We ran GGA-PBE on C7 Si6 Sn1 (space group R3m, rhombohedral) (at 2 GPa) and found that its cell volume per atom is 11.2 Å³ per atom.
When Bi1 Cd1 Sb1 Sn1 (space group Pmm2, orthorhombic) is calculated with DFT-LDA, the D(E) averaged from about 0.2 eV below to about 0.2 eV above E_F is 0.461 states/eV per atom and the Fermi-surface average of v_F is 6.935 10⁵ m/s.
We ran mBJ on ordered InGa₀.₅Al₀.₅O₃ (space group P6̄m2, hexagonal) (lattice parameters set to Sc₂GaAlO₆ values) and found that its calculated minimum direct band gap is 4.701 eV.
We ran PET-OMat-S (machine-learned potential) on ordered Ge₀.₂Si₀.₈ (space group R3m, rhombohedral) and found that its cell volume per atom is 21.0 Å³ per atom.
We ran GGA-PBEsol on Si2GeSn (space group Cm) (+1% biaxial strain in the (001) plane) and found that its cell parameter a is 21.39 Å, its b-axis length is 4.090 Å, its unit cell dimension c is 6.671 Å, its volumetric mass density is 4.226 g/cc, its average nearest-neighbor distance is 2.444 Å and its shortest center-to-vertex distance in the Ge coordination polyhedron is 2.389 Å.
When GeSi3 (space group C2/m) (at 2 GPa) is calculated with GGA-PBEsol, the cell volume per atom is 20.3 Å³ per atom.
We ran rev-vdW-DF2 on Pb1 S1 Se1 Sn1 (space group Pm, monoclinic) and found that its electron effective mass m* is 0.17 m_0.
When Nb3 Re1 S8 (space group R3m, rhombohedral) is calculated with GFN1-xTB (tight binding), the cell volume per atom is 15.5 Å³ per atom.
When As2 B1 Sc1 (space group P3m1, trigonal) is calculated with GGA-PBEsol, the volumetric mass density is 4.782 g/cc, the average nearest-neighbor distance is 2.211 Å, the cell parameter a is 3.309 Å, the unit cell dimension c is 7.528 Å and the mean distance between the As site and its first-shell neighbors is 2.050 Å.
When K1 Mn1 P1 (space group P4/nmm, tetragonal) is calculated with GGA-PBEsol, the bulk modulus B is 12 GPa.
We ran GGA-PBEsol on Al1 Cd1 In1 O4 (space group R3m, rhombohedral) (+1.5% biaxial strain in (0001), no Poisson relaxation) (remark: without LO-TO splitting) and found that its highest Γ-point phonon frequency is 652 cm^-1.
When WMoTe4 (space group Pmmn) (+0.75% uniaxial strain along [001]) is calculated with rVV10 (remark: doubtful), the electron effective mass m* is 0.55 m_0.